Calculated properties

LAK predicts that Rh1 S2 Sb3 Se6 (C2/m, #12) (remark: doubtful: it includes the strain energy of another functional's geometry) has an energy relative to the composition-weighted average of RhSb3S8 and RhSb3Se8 in their R-3m forms of 3.405 meV atom⁻¹.